Calculated properties

Zr4Al3 in P6/mmm, hop of a host Zr atom into an adjacent Zr vacancy, Zr(2e) → Zr(2d) jump, length 3.4 Å, vector (0.33, 0.67, 0.24) in fractional coordinates
functional: GGA-PBEsol
remark: not checked against measurements
migration energy E_m: 1.63 eV
migration energy of the reverse jump, E_m,rev: 3.00 eV

ionizing collision of an electron with a free MoO2FCl molecule producing MoO2Cl + F⁺ + 2e
functional: PBE0-D3(BJ)//ωB97X-D3(BJ)
remark: not checked against measurements
0 K thermochemical limit for the reaction: 22.90 eV

amorphous Ga2O3, mean spectrum of 8 random O atoms, defect-free, quenched sample 3, 1 eV broadening, energy scale calibrated to ZnO's measured peak
functional: r2SCAN with half a core hole
remark: not checked against measurements; a learned potential made the glass
oxygen K-edge photoabsorption cross section at peak 1 of 2: 0.95 Mb
O K-edge XANES peak height (absolute cross section, 2nd of 2 peaks): 1.02 Mb

Ru(CH3NC(CH3)NCH2) adsorbed on Ru(10-15)
functional: r2SCAN+rVV10//rev-vdW-DF2
remark: the same calculation in rev-vdW-DF2 missed its lab check
formation energy w.r.t. Ru(s) + CH4(g) + NH3(g) + H2(g): 3.27 eV

HCO_ad → CH_ad + O_ad on IrSi (011) (Si-terminated, axes b < a < c)
functional: harmonic transition-state theory on r2SCAN+rVV10//rev-vdW-DF2
remark: the same calculation in rev-vdW-DF2 missed its lab check on barriers
log10 of the forward rate constant in s⁻¹ at 200 °C: -1.9
log10 of the forward rate constant in s⁻¹ at 300 °C: 0.7
log10 of the forward rate constant in s⁻¹ at 400 °C: 2.6
log₁₀(k_−1/s⁻¹), reverse step, per site with θ = 1 for each reacting adsorbate, T = 300 °C: 9.5

amorphous In-Ga oxide (In:Ga = 3:1), O atom (bonded to 3 In and 1 Ga; 3.04 Å from the defect) at interstitial H (charge +1; as a hydroxyl; nearest metals In at 2.5 Å, In at 2.6 Å, In at 2.8 Å, In at 2.9 Å and In at 2.9 Å)
functional: HSE06 on r2SCAN geometries
remark: such values missed their lab check; a learned potential made the glass
C_Q(¹⁷O): 2.61 MHz

Y2Si2O7 with an amorphous structure, reaction Y-O + HF → Y-F + H-O of one molecule with one Y-O bond, at one representative 2.22 Å Y–O bond, attacked Y coordinated by 7 O, leaving O by 1 Si and 2 Y at 100° and 131° to that bond
functional: r2SCAN+rVV10
remark: this method missed its lab check on reaction energies; a learned potential made the glass; other bonds change too; the search is unsure in glasses with a metal; the molecule falls apart with no barrier; the attacked bond doesn't fully break
Δ_rG at 25 °C and gas partial pressures of 1 bar each: -0.08 eV
Δ_rG at 400 °C and gas partial pressures of 1 bar each: 0.52 eV
Δ_rG at 900 °C and gas partial pressures of 1 bar each: 1.30 eV

Al3Sc, loosely packed step along the [11-2] direction on the (111) facet, L12 structure, unreconstructed, one layer high
functional: GGA-PBEsol
remark: the same calculation in r2SCAN+rVV10 missed its lab check
ratio of step energies (this one's per length to that of the A step (close-packed, with a square microfacet)): 1.46

4H-SiC, nickel interstitial, 4H polytype, charge +2, spin 1, about C3v symmetry, nucleus: Si with 4 C at 1.85 to 1.94 Å and 1 Ni at 2.56 Å, 2.56 Å from the atom with the most spin, mean of 3 alike
functional: PBEsol on HSE06 geometries
∫(ρ↑ − ρ↓) dV over the atom's Voronoi cell: 0.006 electrons

a-InGaZnO (In:Ga:Zn = 4:2:3), Ga atom (bonded to 4 O at 1.80 to 1.85 Å), undefected host, quenched structure no. 3
functional: r2SCAN with semicore states
remark: such values missed their lab check; a learned potential made the glass
⁷¹Ga QCC (C_Q): -8.8 MHz

clean C54 TiSi2(001) surface, surface Ti atom (bonded to H and 8 Si; level with the adsorbate-free surface's top heavy atom) beside adsorbed atomic H, adsorbed at an areal density of 0.64/nm²
functional: PBEsol ΔSCF on r2SCAN+rVV10 geometries
remark: its lab check passed, but had no case like this; the thin slab distorts; the surface is metastable, as it has a lower form; its calibration, in a metal, may not carry over
Ti 2p3/2 core-level binding energy relative to E_F (calibrated against one experimental peak): 453.82 eV

wz-AlN:Mg,Si with 25% Mg and 25% Si as percentages of all cation sites, zero stress, one Al24Mg12Si12N48 SQS supercell, coherent switching path through the planar layered-hexagonal structure
functional: r2SCAN+rVV10
remark: not checked against measurements
polarisation switching barrier: 268.5 meV per formula unit
E_reversed − E_initial (dopants fixed in place): 18.1 meV per formula unit
P_s along c (ΔP/2): 133.4 μC/cm²

Si(100)-(2×1), with one Cl on each dimer atom, etch step (*Si)2(*SiCl)SiCl + Cl2(g) → (*Si)2SiCl2 + *SiCl2 (Cl2 breaking the Si-Si dimer bond), 1.18 nm² cell
functional: RPBE//r2SCAN+rVV10
remark: not checked against measurements
reactant adsorption energy before reaction (negative means binding): 0.12 eV
reaction energy from the separated reactants to the product: 0.04 eV

amorphous In-Zn oxide (In:Zn = 1:5), H atom (neighbours Zn at 1.70 Å (which has 3 O), In at 1.98 Å (4 O); nearest O at 2.54 and 2.55 Å) at an O vacancy holding one H (charge +1; as H on metal; the missing O was bonded to 1 In and 4 Zn; nearest metals Zn at 1.8 Å, Zn at 2.2 Å, In at 2.2 Å, Zn at 2.6 Å and Zn at 2.7 Å)
functional: HSE06 on r2SCAN geometries
remark: such values missed their lab check, which had only other elements; a learned potential made the glass
nuclear quadrupole coupling constant C_Q of ²H: 0.062 MHz
electric-field-gradient (EFG) asymmetry η: 0.12

amorphous SiO2 with 4.1 OH per nm², band of the bend of CH bonded to two C and Hf (mixed with the C-C stretch of CH bonded to two C and Hf; the highest in wavenumber of 6 such; 2 modes per cell) at the reacting site after the step O-H* + O-Hf(C5H5)(NMe2)2* → (O)2Hf(C5H5)(NMe2)* + HNMe2 (earlier: HfCp(NMe2)3 binds at O-H and loses NMe2 as HNMe2), 1.5 nm² cell
functional: r2SCAN+rVV10
remark: one small patch, and a learned potential made the glass; the product may have lower forms
relative weight of the specified vibration in the band: 49 %

Sr-doped polar orthorhombic ZrO2 (Pca2₁) with Sr on 3.12% of cation sites and charge-compensating vacancies on 1.56% of O sites, biaxially strained (0%) (001) film, one Zr31SrO63 special quasi-random supercell, monodomain state, direction 1 the long axis and direction 3 the polar axis, with P measured from fluorite
functional: r²SCAN
remark: not checked against measurements
elastic tensor component C11: 338 GPa
elastic tensor component C22: 363 GPa
elastic tensor component C33: 363 GPa
elastic tensor component C23: 120 GPa
elastic tensor component C13: 102 GPa
elastic tensor component C12: 130 GPa

aqueous-phase Ge–H bond breaking by F⁻ attack on a Ge(GeH3)2(OH)–H cluster representing germanium, 3 additional explicit water molecules, 1 M etchant, direct pathway without adduct formation
functional: ωB97M-V/C-PCM//B3LYP-D4
remark: this method missed its lab check; rough, as its top isn't a saddle; ωB97M-V's barriers for Ge and SiGe are far above those from measured etch rates
Δ‡G at 25 °C (greatest increase from the reactants or any preceding local minimum): 142.4 kJ mol⁻¹
lg(k/s⁻¹) per bond from Eyring theory at 25 °C and c(etchant) = 1 mol/L: -12.2

an isolated pair of neutral Sn and Pt atoms, lowest electronic state found, relative to the separate atoms
functional: scalar-relativistic ωB97M-V
remark: not checked against measurements
interaction energy ΔE_int at 0.9 Å: 493.5 eV
interaction energy ΔE_int at 1 Å: 312.8 eV

C2/m β-Ga2O3 with 4.17% Ta-for-Ga substitution (1.6×10²¹ dopants per cm³), neutral dopant in a periodic supercell, site coordinated by 6 O, undoped r2SCAN lattice parameters, without SOC
functional: HSE06 on r2SCAN geometries
remark: this method missed its lab check
theoretical dopant-induced band-gap change ΔE_g between host-derived band edges: -0.024 eV

an extra Rh atom in amorphous SiO2, charge +1, mean over cells' lowest sites
functional: r²SCAN
remark: this method missed its lab check; a learned potential made the glass
nearest-neighbor distance of Rh: 2.30 angstrom

an O vacancy near the interface of amorphous HfO2 on amorphous In2O3, 5.4 Å into the amorphous HfO2 from interface 1
functional: r²SCAN
remark: one site in one model; shallow levels aren't counted; a nearby site is lower; a lower state of another sort isn't counted; a lower structure may be missing
equilibrium charge state over the entire bandgap of amorphous In2O3: 2 e

O2* on Si-terminated HfSi(210) (cell axes b < c < a)
functional: rev-vdW-DF2
remark: some starts fell apart, so it may be short-lived
shortest O–Hf bond length between adsorbate and surface: 2.00 angstrom
adsorbate O–O bond length: 1.45 angstrom

aqueous cleavage of the Si-Cl bond of Si(OSiH3)2(OH)-Cl (a cluster model of SiO2 with leftover Cl) by HF, 1 M etchant, 3 more waters treated explicitly, associative channel
functional: ωB97M-V/SMD//B3LYP-D4
remark: this method missed its lab check
E_elec(RC) rel. to isolated reactants: -35.7 kJ mol⁻¹
electronic energy of TS1 (Si–F bond formation and 2 H transfers) relative to the separated reactants: -17.5 kJ mol⁻¹
adduct-intermediate electronic energy measured from the reactants at infinite separation: -47.4 kJ mol⁻¹
electronic energy of TS2 (Si-Cl bond cleavage) relative to the separated reactants: -49.4 kJ mol⁻¹
product complex (PC) electronic energy relative to infinitely separated reactants: -91.0 kJ mol⁻¹

C in Fd-3m, zinc on a lattice site, defect charge -2, carrier-phonon scattering not included
functional: HSE06 (partly with r2SCAN force constants) + T-matrix and Boltzmann transport
remark: the same calculation in r2SCAN missed its lab check on dopants that give free carriers; from a small supercell, whose images affect the defect strongly
defect density threshold for 10% suppression of κ_ph at room temperature: 1.3e+18 cm⁻³
defect density threshold for 50% suppression of κ_ph at room temperature: 2e+19 cm⁻³

gas-phase ion-pair formation e⁻ + MeNO2 → CH2NO2⁺ (rearranged) + H⁻ + e⁻, parent molecule: nitromethane
functional: r2SCAN-D4//ωB97X-D3(BJ)
remark: not checked against measurements
0 K thermochemical limit for the reaction: 12.75 eV

Cu(100), with half a layer of Cl in fourfold hollows (c(2×2)), reaction H2 → H* + H* (on the surface's metal atoms), lateral cell area: 1.01 nm²
functional: rev-vdW-DF2//r2SCAN+rVV10
remark: not checked against measurements
E(adsorbed products) − E(separated reactants), with the surface annealed: 0.32 eV

a-InGaZnO (In:Ga:Zn = 1:1:2), O atom (bonded to 1 In, 1 Ga and 3 Zn; to 1 In, 1 Ga and 2 Zn without the defect; 3.93 Å from the defect) at an O vacancy (charge 0; the missing O was bonded to 1 In, 1 Ga and 2 Zn; nearest metals Zn at 1.6 Å, In at 1.9 Å, Zn at 2.3 Å, Ga at 2.5 Å and Zn at 3.2 Å)
functional: HSE06 on r2SCAN geometries
remark: such values missed their lab check; a learned potential made the glass; it may ionize in a larger cell; includes a lasting rearrangement of the glass
C_Q(¹⁷O): -1.98 MHz

H interstitial in amorphous In-Ga-Zn-O (In:Ga:Zn = 5:1:3), simulation cell of 168 atoms, sample ID 4
functional: r²SCAN
remark: a learned potential made the glass; not checked against measurements; the RPA puts such levels lower in energy; the trap may ionise in a larger cell
(+1/-1) charge transition level below the conduction band minimum, between the most stable site of each charge state: -1.03 eV

amorphous Al2O3 with an amorphous HfO2 overlayer, O atom (bonded to 1 Al at 1.84 Å and 3 Hf at 2.07 to 2.46 Å; 0.5 Å into the amorphous HfO2 from the interface) in a stack
functional: HSE
remark: one small model of the interface
ground-state intrinsic atomic orbital (IAO) charge on the oxygen atom: -0.82 e

bare Mo(110), surface Mo atom (bonded to H and 10 Mo, and to C of the adsorbate; level with the adsorbate-free surface's top heavy atom; one of 2 alike) beside reacted EtI (split into C2H5 (on Mo) and I (on Mo)), coverage 0.89 per nm²
functional: r2SCAN ΔSCF on r2SCAN+rVV10 geometries
remark: its lab check passed, but had no case like this; other products may be lower
Mo 3d5/2 core-level binding energy relative to E_F (calibrated against one experimental peak): 227.70 eV
Mo 3d5/2 core-level shift with respect to the substrate line: -0.20 eV
initial-state term of ΔE_B(Mo 3d5/2) relative to the substrate line: -0.10 eV
relaxation contribution to the Mo 3d5/2 chemical shift with respect to the substrate peak: -0.10 eV

a-InGaZnO4 obtained at a quenching rate of 3 K ps⁻¹, In atom (with a share of the trapped electrons; neighbours O at 2.11, 2.21 and 2.39 Å; nearest metal Ga at 2.97 Å; 1.5 Å from the defect) at an O vacancy (charge 0; the missing O was bonded to 1 In, 1 Ga and 2 Zn; nearest metals In at 1.5 Å, Ga at 1.8 Å, Zn at 2.2 Å, Zn at 2.7 Å and Ga at 3.5 Å)
functional: LAK ΔSCF on r2SCAN geometries
remark: not checked against measurements; a learned potential made the glass; includes a lasting rearrangement of the glass
ΔE_B(In 3d) with respect to the pristine-film In average: -0.26 eV

Ti2CN in I4_1/amd, diffusion of interstitial ruthenium, ordered phase of the alloy
functional: RPBE on r2SCAN geometries
remark: not checked against measurements
migration energy along [100]: 0.72 eV
activation energy for migration in three dimensions: 0.97 eV
solution energy at the highest saddle point, relative to bulk Ru: 9.07 eV